* amorphous Ga-Zn oxide (Ga:Zn = 1:2), O atom (bonded to 1 Ga and 2 Zn; to 1 Ga and 3 Zn without the defect; 2.82 Å from the defect) at interstitial H (charge -1; as H on metal; nearest metals Ga at 1.5 Å, Zn at 2.2 Å, Zn at 2.3 Å, Zn at 2.9 Å and Zn at 3.4 Å): HSE06 on r²SCAN geometries (remark: such values missed their lab check; a learned potential made the glass; usually not the lowest form at this charge) electric quadrupole coupling constant C_Q of the O-17 nucleus 4.69 MHz
* gas-phase reaction TiCp2Me2 + H2 → TiCpHMe2 + CpH: r²SCAN-D4//PBE0-D3(BJ) (remark: not checked against measurements) HTS − ΣH(separated reactants) at 298 K, one step 199.3 kJ/mol
* orthorhombic IrNb in Pmma, orthorhombic: RPBE (remark: not checked against measurements; the lattice has imaginary phonons at 295 K in one or more functionals) resistivity–mean free path product for transport along a, constant-λ approximation 11.0 ×10⁻¹⁶ Ω m², (ρ₀λ)_b, constant mean free path 6.72 ×10⁻¹⁶ Ω m², (ρ₀λ)_c, constant mean free path 8.60 ×10⁻¹⁶ Ω m², orientation-averaged ρ₀λ figure of merit in the constant-mean-free-path approximation 8.43 ×10⁻¹⁶ Ω m²
* V_O–Se complex near the a-Al₂O₃/a-InGaZnO₄ interface, in the amorphous Al₂O₃, 0.6 Å away from interface 1: DFT-HSE06 (remark: one site in one model; a lower structure may be missing; the passivant doesn't stay bonded at the defect; includes a wider rearrangement of the stack; its depth differs with its charge; not checked against measurements) binding energy of Se relative to a free Se atom (positive if bound), Fermi level at the VBM of amorphous InGaZnO₄ 3.30 eV, Eb(Se) at EF = midgap of a-InGaZnO₄ (vs. free Se atom, Eb > 0 means bound) 0.68 eV
* Rh(111) surface with a 2,4-pentanedionate adlayer, 1.01 nm² cell, acac: acetylacetonate: optB88-vdW//rev-vdW-DF2 (remark: not checked against measurements) E_f/adsorbate (mean) at 1.0 per nm², gas references CH₄, H₂O and H₂ 4.01 eV, E_f/adsorbate (mean) at 2.0 per nm², gas references CH₄, H₂O and H₂ 3.90 eV, E_f/adsorbate (mean) at 3.0 per nm², gas references CH₄, H₂O and H₂ 4.19 eV, E_f/adsorbate (mean) at 4.0 per nm², gas references CH₄, H₂O and H₂ 4.62 eV, E_f/adsorbate (mean) at 5.0 per nm², gas references CH₄, H₂O and H₂ 4.92 eV
* polar orthorhombic (Pca21) ZrO2 with Y on 6.25% of the cation sites and compensating vacancies on 1.56% of the O sites, clamped to the polar phase's (001) plane at -3% biaxial strain, in its own lowest orientation, one quasi-random Zr30Y2O63 cell: HSE06 on r²SCAN+rVV10 geometries (remark: not checked against measurements) E_HOMO − E_HOMO(polar Pca2_1 film), anion-aligned -0.16 eV, CBM relative to the polar Pca21 film's CBM, anion-aligned -0.11 eV
* the gas-phase ion-pair formation e⁻ + SiHFClI → SiHFCl⁺ + I⁻ + e⁻: r²SCAN-D4//ωB97X-D3(BJ) (remark: not checked against measurements) 0 K thermochemical threshold energy 8.34 eV
* adsorbed Mo(C₆H₆)₂ on 4H-SiC(0001):OH with every surface Si site bearing one OH, adsorbed without dissociation, 1.02/nm²: r²SCAN+rVV10 (remark: the gap nearly closes, so it's sensitive to the cell and method; an idealized termination) deformation energy of the substrate 0.02 eV, ΔE_def of the adsorbate 0.00 eV, adsorbate-slab interaction energy, excluding deformation energies -0.57 eV, dispersion component of the adsorption energy from the nonlocal correlation functional -0.43 eV
* InGaZnO4 in P2/m, Li on Zn's site next to N on O's site, Ga and Zn ordered in rows, charge +3, C1 symmetry, atom: the defect's Li, with 2 O, 1 N and 1 Ga as neighbours: DFT-r2SCAN (remark: further local modes may be missing) on-site force constant along the stiffest axis (all other atoms fixed) 11.0 eV/Å², on-site IFC (intermediate axis, other atoms fixed) 8.88 eV/Å², on-site force constant along the softest direction (all other atoms fixed) 2.88 eV/Å²
* gas-phase dissociative ionization e⁻ + Ru(EtCp)Me(CO) → Ru(EtCp)Me⁺ + CO + 2 e⁻: r²SCAN-D4//ωB97X-D3(BJ) (remark: not checked against measurements) 0 K thermochemical threshold energy 8.87 eV
* gas-phase dissociation Ni(OMe) → Ni + OCH3: ωB97M-V//ωB97X-D3(BJ) (remark: not checked against measurements) ΔE_diss(0 K) 2.77 eV
* Al(CH3)2I adsorbed on Mo(111): r²SCAN+rVV10//rev-vdW-DF2 (remark: the same calculation in rev-vdW-DF2 missed its lab check on binding energies; some starts fell apart, so it may be short-lived) harmonic-oscillator adsorption free energy at 10 Pa, 200 °C -2.57 eV, harmonic-oscillator adsorption free energy at 10 Pa, 300 °C -2.28 eV, harmonic-oscillator adsorption free energy at 10 Pa, 400 °C -1.98 eV
* PH₃/hydroxylated m-ZrO₂(-111), bridging OH density 4.5 nm⁻², adsorbed without dissociation, 0.75/nm²: RPA@PBEsol//r²SCAN+rVV10 (remark: not checked against measurements) adsorption energy, defined as E(adsorbate/surface) − E(surface) − E(free adsorbate) -0.52 eV
* Si-N bond breaking by H2O (HF-assisted, aqueous, Si3N4 cluster model Si(NH₂)₂(OH)-NHSiH₃), explicit solvation by 3 further H2O, 1 mol dm⁻³ etchant, by an associative mechanism: LC-ωPBE-D3(BJ)/SMD//B3LYP-D4 (remark: this method missed its lab check) Gibbs free energy change at 25 °C on going from the separated reactants to transition state 4 (breaking of the Si-N bond) -8.1 kJ/mol, G_rel of the product complex (25 °C, reference: infinitely separated reactants) -78.5 kJ/mol
* cubic W (tungsten) in Im-3m, cubic, substrate-free layer, 0.63 nm thick, parallel to the (100) plane, d = 4 ML, current parallel to [011], T = 300 K: PBEsol on rescaled r²SCAN geometries (remark: not checked against measurements; functionals differ widely on its moments) ballistic conductance per width G/W at -0.2 eV relative to the Fermi level 9.36 G₀/nm, ballistic conductance per width G/W at -0.1 eV relative to the Fermi level 8.74 G₀/nm, ballistic conductance per width G/W at +0.1 eV relative to the Fermi level 7.65 G₀/nm, ballistic conductance per width G/W at +0.2 eV relative to the Fermi level 7.25 G₀/nm
* N(CH₃)₂/Cu(111): optB88-vdW//rev-vdW-DF2 (remark: the same calculation in rev-vdW-DF2 missed its lab check) E_f [CH₄(g)/NH₃(g)/H₂(g) reference] 1.87 eV
* dissociation of adsorbed SiF₂CH₃ into SiFCH₃* and F* on Si-terminated t-WSi₂(112) (tetragonal): r²SCAN+rVV10//rev-vdW-DF2 (remark: not checked against measurements) ΔEr (each adsorbed species calculated separately) -0.28 eV
* surface reaction Co(CH₂CHCH₂)(CO)₃_ads → Co(CO)₃_ads + CH₂CHCH₂_ads on CoSi₂(111), Si termination: harmonic transition-state theory on rev-vdW-DF2 (remark: this method missed its lab check on barriers; an adsorbed state has a lower form, perhaps behind a barrier; DFT didn't follow the whole path) lg(k_fwd/s⁻¹) at 200 °C 3.5, lg(k_fwd/s⁻¹) at 300 °C 5.1, lg(k_fwd/s⁻¹) at 400 °C 6.2
* fluorinated β-Ga₂O₃(010), θ(F) = 11.6 nm⁻², reaction Ga(py)2* + 3 F* → Ga vacancy + GaF3(py)2(g) (py = pyridine) at a top Ga atom (originally bonded to 3 F and 2 O), 1.37 nm² slab cell: RPBE//r²SCAN+rVV10 (remark: not checked against measurements; a state may be metastable; crowded by its periodic images; the surface is metastable, as it has a lower form) energy change on desorption of the etch product 1.06 eV
* Ge-substituted rutile TiO₂ (1 Ge_Ti per 8-f.u. cell), monodomain Cm phase, (110) film epitaxially constrained to the RuO₂ lattice, ideal rutile frame with a ≤ b, fixed strain, T = 0 K: r²SCAN+rVV10 with PBEsol's Born charges and ε∞ (remark: this method missed its lab check; a very soft mode makes the permittivity uncertain normal to the film; for one orientation of the dopants; the cell is polar, so this may be a frozen ferroelectric's response; undoped rutile TiO2 comes out much too soft) minimum principal static relative permittivity 191, median eigenvalue of the static permittivity tensor εs 235, largest principal static dielectric constant 329
* BH₂OC(CH₃)(CHC(CH₃)(O))(a) → BHOC(CH₃)(CHC(CH₃)(O))(a) + H(a) on ruthenium(10-11): rev-vdW-DF2 (remark: not checked against measurements) ΔEr (each adsorbed species calculated separately) -0.38 eV
* CHCHCCHC adsorbed on Co(0001): r²SCAN+rVV10//rev-vdW-DF2 (remark: the same calculation in rev-vdW-DF2 missed its lab check; its magnetic state may differ from rev-vdW-DF2's) formation energy with CH₄(g) and H₂(g) as reference states 6.65 eV
* bare anatase TiO2(101), ordered monolayer of the thiol C11H24OS (R-SH → RS* + H*, R = 11-hydroxyundecyl, H* on a surface anion), 2.58 molecules per nm², 1 per cell: rev-vdW-DF2 (remark: not checked against measurements; protons moved, so the layer isn't quite the equation's product) reaction energy per molecule relative to the uncoated surface and gas-phase molecules (negative = favorable) -1.73 eV, ΔE_rxn per unit area (vs uncoated surface + gas, negative if exothermic) -4.5 eV/nm²
* α-cristobalite SiO2(101) with 4.9 single silanols per nm², surface O atom (bonded to H and Si, and to Ga of the adsorbate; level with the adsorbate-free surface's top heavy atom) beside the adsorbed product of the step Ga-O-H* + HfCl4 → Ga-O-HfCl3* + HCl (earlier: GaMe3 binds at O-H and loses Me as CH4, then H2O replaces the grafted group's Me with OH, releasing CH4 (twice)), coverage 0.61 per nm²: HSE06 ΔSCF on r²SCAN+rVV10 geometries (remark: its lab check passed, but had no case like this; the product may have lower forms) O 1s binding energy (referenced to the vacuum level of the adsorbate-free surface, calibrated to one measured line) 539.94 eV, EB(O 1s) − EB(substrate O 1s) 1.99 eV
* β-silicon nitride, nitrogen-on-silicon antisite (NSi), most stable configuration of each charge state: DFT-HSE06 (remark: not checked against measurements) lowest principal value of the elastic dipole tensor for q = -1, EF = E_VBM (positive = expansive) -6.7 eV, middle of the three eigenvalues of the elastic dipole P, charge state q = -1, Fermi level pinned at the VBM, P > 0 for expansion 7.7 eV, largest principal value of the elastic dipole tensor in charge state -1 with the Fermi level at the VBM (positive for lattice expansion) 8.3 eV
* amorphous Al2O3 with 7.2 OH per nm², reaction [C4H7O2]* + Mo(CO)6 → [C4H7O2]Mo(CO)5* + CO at a full inhibitor layer of butanoic acid (bound by nPrCOOH + OH* → C4H7O2* + H2O; 4.5 per nm²), less one molecule per cell,, 1.11 nm² cell: r²SCAN+rVV10 (remark: an unconfirmed saddle; one patch of a glass that a learned potential made; the reference layer relaxed to a lower form; the slab has a lower form) length of the reacting Mo–O bond in the transition-state structure 2.70 Å, length of the reacting Mo–C bond in the transition-state structure 2.73 Å
* wurtzite Al₀.₆₇Sc₀.₃₃N alloyed with B at 2.08% of the cation sites, no applied stress, one quasirandom Al₃₁Sc₁₆BN₄₈ supercell, lowest-energy route found for polarity inversion of 48 f.u., path unconstrained: DFT (LDA) (remark: not checked against measurements) energy barrier to polarisation reversal, ΔEb 52.4 meV per formula unit
* freestanding (-111)-oriented monoclinic HfO₂ (P21/c) thin film with a thickness of 3 cation layers, H₂O adsorbed on both faces, 4 per 44 Å² on each: one-shot HSE06 on r²SCAN+rVV10 orbitals and geometries (remark: not checked against measurements; some molecules are loosely bound and turn easily; sensitive to the arrangement of H; the k-mesh can miss a band edge) ionization energy (IE) on the side with the higher vacuum energy 6.26 eV, IE (lower-E_vac face) 6.23 eV, electron affinity Eea of the termination with the higher vacuum energy 0.64 eV, depth of the conduction band minimum below the lower of the two surface vacuum levels 0.60 eV, computed E_gap (counting any surface states) 5.62 eV
* product complex for WF₆ + Si(OSiH₃)₃ → WF₅ + SiF(OSiH₃)₃ in the gas phase, doublet; second reactant: a molecular model of an E′ centre, which is a threefold Si with an unpaired electron; surface modeled: silica: PBE0-D3(BJ)//ωB97X-D3(BJ) (ωB97X-V for some structures) (remark: not checked against measurements; strong spin-orbit coupling is left out) enthalpy change from the free reactants at 298 K -268.0 kJ/mol
* bixbyite indium oxide in Ia-3, cubic, interstitial nitrogen atom (Nᵢ), charge 0, C1 symmetry, local vibrational mode: the 3rd highest of 3, in a phonon gap: PBEsol at r²SCAN's lattice (remark: its lab check passed, but had no case like this) harmonic frequency 277 cm^-1
* polar orthorhombic (Pca21) Hf0.5Zr0.5O2 with Dy on 6.25% of the cation sites and compensating vacancies on 1.56% of the O sites, stress-free, one quasi-random Hf15Zr15Dy2O63 cell, single domain, axis 1 the long one and 3 along the polarization as counted from fluorite: DFT (LDA) (remark: not checked against measurements) 33 component of the piezoelectric strain tensor d -3.1 pm/V, 31 component of the piezoelectric strain tensor d -0.1 pm/V, 32 component of the piezoelectric strain tensor d -2.7 pm/V, 15 component of the piezoelectric strain tensor d -1.2 pm/V, 24 component of the piezoelectric strain tensor d 8.5 pm/V, clamped-film piezoelectric coefficient d33,f along c -4.14 pm/V
* AlN(10-10) surface with each top-layer Al capped by one NH₂ and each top-layer N by one H, band of the C-H stretch of CH3 bonded to N (the highest in wavenumber of 3 such; 3 modes per cell) at the reacting site after the step N-H* + Hf(NMe2)4 → N-Hf(NMe2)3* + HNMe2, 0.9 nm² per periodic cell: DFT-PBEsol (remark: the product may have lower forms) intensity-weighted centroid of the harmonic frequencies 3016 cm^-1